Formula & Symmetry & Case & Theory & Remark & Result \\
\hline
MoBr* → Mo* + Br* on Mo(321) & - & - & optB88-vdW//rev-vdW-DF2 & this method puts whole depositions too far uphill & energy of reaction with all species adsorbed separately -0.04 eV \\
Nb & Im$\bar{3}$m & interstitial nitrogen atom ($\mathrm{N_{i}}$), ground-state configuration, N adjacent to 6 Nb, N$_2$ gas as the N reservoir & RPBE on rescaled r2SCAN geometries & the same calculation in r2SCAN missed its lab check on heats of solution & dissolution energy neglecting zero-point vibrations -2.10 eV; E$_{sol}$ incl. r2SCAN ZPE -2.07 eV \\
oxygen occupying interstitial sites at the (011) twin boundary of MnP-structured NiSi & - & number of solute atoms per unit GB area = 1.51 nm⁻² & DFT (r2SCAN) & - & nearest-neighbor O-Si distance (shortest) 1.65 Å; nearest-neighbor O-Ni distance (shortest) 1.97 Å; oxygen solute charge by Bader partitioning -1.43 e; segregation-induced normal expansion of the grain boundary, relative to the undecorated boundary 0.17 Å \\
NiTa$_2$S$_5$ & Cmcm & r2SCAN-optimized geometry with lattice parameters a < b < c & DFT (PBEsol) & without dispersion, so weakly bound layers or chains may lie too far apart; it has a gap, or nearly one, in some functional, so may be no metal & Fermi velocity averaged over the Fermi surface 2.16 ×10⁵ m/s \\
thermal atomic layer deposition of RuSi from sequential pulses of RuH$_2$(PF$_3$)$_4$ and then Si$_2$H$_6$ on the Ru/Si-terminated (110) surface of CsCl-type RuSi & - & doses: 10 Pa for 2 s then 100 Pa for 10 s, with 5 s purges & a mean-field microkinetic model on RPBE//rev-vdW-DF2 (worse than guessing on published processes) & this model missed its lab check; growth from the precursor alone may be false; no growth of RuSi; that may be false, as this functional puts deposition too far uphill & net per-cycle Ru growth at 400 °C 0.00 atoms/nm²; net per-cycle Si growth at 400 °C 0.00 atoms/nm² \\
non-crystalline In–Ga–Zn oxide with [In]:[Ga]:[Zn] = 1:3:6 & - & O vacancy (charge +1; the missing O was bonded to 2 Ga and 1 Zn; nearest metals Ga at 1.7 Å, Zn at 2.6 Å, Zn at 3.1 Å, Ga at 3.2 Å and Zn at 3.5 Å) & HSE06 on r2SCAN geometries & not checked against measurements; a learned potential made the glass; this form is never the stable one in HSE06 & second-moment width √M$_2$ of the full In, Ga and H ESR hyperfine envelope 139.1 mT; standard deviation of the full EPR spectrum due to In, Ga and H hyperfine splittings excluding the largest-contributing nucleus 25.1 mT; participation ratio (PR) of the spin density as a fraction of a roughly 150-atom cell 0.021 \\
Pca2₁ HfO$_2$ & - & epitaxial constraint: polar phase (011), biaxial strain +2%, orientation chosen by lowest energy for this phase & r2SCAN+rVV10 & not checked against measurements & ΔE relative to the polar Pca2_1 film 0.0 meV per formula unit \\
2H-MoS$_2$ & - & zirconium replacing molybdenum ($\mathrm{Zr_{Mo}}$) & r2SCAN+rVV10 & - & Bader charge of the Zr atom in charge state 0 1.89 e; Bader charge of the Zr atom in charge state -1 1.87 e; Bader charge of the Zr atom in charge state -2 1.84 e \\
NH$_2$/NH-terminated amorphous Si$_3$N$_4$ (4.3 NH$_2$/nm², 4.3 NH/nm²) & - & reaction RuO4 → RuO4* (in which the surface's Si-N bond parts) at a full inhibitor layer of pivalic acid (bound by tBuCOOH + NH2* → C5H9O2* + NH3; 3.4 per nm²), supercell area of 1.16 nm² & HSE06-D3(BJ)//r2SCAN+rVV10 & not checked against measurements; a structure isn't fully relaxed; from a constrained structure, not a true saddle; its edge-sharing tetrahedra may be unusually reactive; one patch of a glass that a learned potential made; other bonds change too; the slab has a lower form & E$_{TS}$ relative to the separated reactants 2.42 eV; inhibitor-induced shift in transition-state energy (inhibited minus uninhibited surface, each at its best site) 1.87 eV \\
tetragonal ZrO$_2$ & - & gold replacing zirconium ($\mathrm{Au_{Zr}}$) & hybrid DFT (HSE06) & this charge state isn't settled & minimum Au–O interatomic distance in charge state +3 1.92 Å; off-center distance of the Au dopant, charge state +3 0.29 Å; minimum Au–O interatomic distance in charge state +1 1.96 Å; off-center distance of the Au dopant, charge state +1 0.42 Å; minimum Au–O interatomic distance in charge state -1 1.96 Å; off-center distance of the Au dopant, charge state -1 0.46 Å \\
F-adsorbed RuAl(110) (θ = 16.0 F/nm², initially adsorbate-free surface) & - & reaction HF(g) → F(surface) + 1/2 H2(g), cell area 1.00 nm² & r2SCAN+rVV10 & this method missed its lab check; a rebuilt layer, which a real surface needn't reach; r2SCAN+rVV10's magnetism here may be an artefact & average reaction energy from zero to this coverage -1.46 eV \\
gas-phase DEA reaction RuCl4 + e⁻ → RuCl3⁻ + Cl & - & - & ωB97M-V//ωB97X-D3(BJ) & not checked against measurements; a ground state's spin is unsure & reaction threshold energy from thermochemistry at 0 K -1.47 eV \\
amorphous In-Ga oxide (In:Ga = 1:5) & - & Ga atom (neighbours O at 1.84, 1.84, 1.85 and 1.90 Å; nearest metal Ga at 3.17 Å; 4.08 Å from the defect) at an O vacancy (charge +1; the missing O was bonded to 3 Ga; nearest metals Ga at 1.6 Å, Ga at 1.8 Å, Ga at 2.1 Å, Ga at 3.2 Å and Ga at 3.9 Å) & HSE06 on r2SCAN geometries & a learned potential made the glass; this form is never the stable one in HSE06 & s-channel spin population in the atom's projector augmented-wave sphere 0.003 electrons; p-orbital spin population in the atom's PAW sphere 0.005 electrons; d component of the site-projected spin magnetisation (PAW sphere) 0.001 electrons \\
ZnGaInO$_4$ & P2/m & gallium-vacancy pair ($\mathrm{Ga_{Zn}}$–$\mathrm{Va_{O}}$), ordered cations, at the O site with nearest neighbours 3 In + 1 Zn (d$_{avg}$ = 2.12 Å), spin moment 0 μB in the +3 charge state and 1 μB in the +2 charge state & DFT (r2SCAN) & one charge is never the lowest (negative U); the pair isn't bound at some charges; this method missed its lab check & (+2/+3) defect level above the top of the valence band 1.39 eV; (+2/+3) defect level below the bottom of the conduction band 0.40 eV \\
an isolated pair of neutral Sc and Tc atoms & - & lowest electronic state found, spin-unrestricted & scalar-relativistic Hartree-Fock & unlike r2SCAN's & N$_α$ − N$_β$ at R = 0.8 Å 2; N$_α$ − N$_β$ at R = 1.4 Å 2; N$_α$ − N$_β$ at R = 1.5 Å 2; N$_α$ − N$_β$ at R = 2 Å 4 \\
Ru(0001) whose terrace holds 4.0 F atoms per nm² & - & etch step *RuOF2 + *F → RuOF3(g) (the Ru is an adatom, and takes F from the terrace), cell area 1.01 nm² & RPBE//r2SCAN+rVV10 & not checked against measurements; other bonds change too & reaction energy excluding product desorption 0.09 eV \\
gaseous HfPh(OMe)3 & - & name: trimethoxo(phenyl)hafnium & ωB97M-V//ωB97X-D3(BJ) & - & C 2p character of the orbital vacated on vertical ionization 94 %; RMS radius of the orbital vacated by vertical ionization 1.9 Å \\
bare α-Al2O3(0001) & - & Si atom (bonded to 3 H and N, and to O of the surface) of intact adsorbed trisilylamine, coverage 0.73 per nm² & PBEsol ΔSCF on r2SCAN+rVV10 geometries & not checked against measurements; at best metastable, as a reacted form is lower & Si 2p3/2 core-level shift (CLS) referenced to Si coordinated by 3 H and N in gas-phase SiH$_3$(NSi$_2$H$_6$) -0.24 eV \\
gas-phase dissociative ionization e⁻ + HfF4(OMe2) → HfF3(OMe2) + F⁺ + 2 e⁻ & - & - & ωB97M-V//ωB97X-D3(BJ) & not checked against measurements & reaction threshold energy from thermochemistry at 0 K 24.48 eV \\
the gas-phase dissociative electron attachment e⁻ + MoH2F3 → MoHF3⁻ + H & - & - & B2GP-PLYP-D3(BJ)//ωB97X-D3(BJ) & not checked against measurements & reaction threshold energy from thermochemistry at 0 K 0.23 eV \\
4H-SiC & - & vacant carbon site ($\mathrm{Va_{C}}$), 4H polytype, charge +1, spin 1/2, on the quasi-cubic site of C, about Cs symmetry, nucleus: C with 4 Si at 1.86 to 1.89 Å, 4.87 Å from the atom with the most spin, mean of 4 alike & r2SCAN on HSE06 geometries & in a test radical the isotropic part was over 25% off the all-electron value & A$_{iso}$(¹³C) 20.9 MHz; dipolar ¹³C hyperfine coupling constant T (A∥ = a$_{iso}$ + 2T) 2.65 MHz \\
Al segregated to the coincidence interface between Mo(110) and Si-terminated 3C-SiC(111) & - & solute at the most compressed of the Mo sites, 0.84 nm² of interface per solute, matching 6:5 surface unit cells, rotated 19.5°, SiC at 2.3% and 0.2% strain & DFT (r2SCAN) & not checked against measurements; an idealized interface, with no sites tried inside the SiC & E$_{seg}$ relative to a substitutional site in bulk Mo (negative if bound) 0.18 eV \\
ordered Hf$_{0.5}$Zr$_{0.5}$O$_2$ & Pc & aluminum-carbon pair ($\mathrm{Al_{Hf}}$–$\mathrm{C_{O}}$), polar orthorhombic phase, Hf and Zr in alternate (001) planes, charge +3, on the O site with 2 Hf at 2.04 to 2.13 Å and 1 Zr at 2.17 Å, atom: O with 1 C at 1.29 Å, 1 Hf at 2.16 Å and 1 Zr at 2.51 Å, 1.3 Å from the defect & HSE06 ΔSCF on r2SCAN geometries & such values missed their lab check & O 1s binding energy shift with respect to the corresponding site in the pristine bulk 3.29 eV; O 1s BE shift referenced to the mean over O sites in the pristine host 3.05 eV \\
Cl replacing Si at the coincidence interface between Si-terminated CoSi$_2$(111) and Si-terminated 3C-SiC(111) & - & 1 solute per 1.10 nm², 9:13 surface unit cell match, twist angle 13.9°, SiC strain 1.5% and 1.5% & RPBE & the same calculation in r2SCAN missed its lab check; an idealized interface, with no sites tried inside the SiC & Rice-Wang change in work of separation per solute atom, solute on the CoSi$_2$ fracture surface (negative if embrittling) -1.94 eV \\